Simulation summary

We ran PET-OMAD-S (machine-learned potential) on V2MoSi5C8 (R3m) and found that its bulk modulus is 209 GPa.
We ran MACE-MPA-0 (machine-learned potential) on AuSr₂SbO₆ (#12) (constrained to the Sr₂AuBiO₆ lattice) and found that its bulk modulus is 72 GPa.
We ran r2SCAN on GaAuGeSe₄ (#82) and found that its bulk modulus is 40 GPa.
We ran MACE-MPA-0 (machine-learned potential) on RuNi8 (I4/mmm) and found that its bulk modulus is 215 GPa.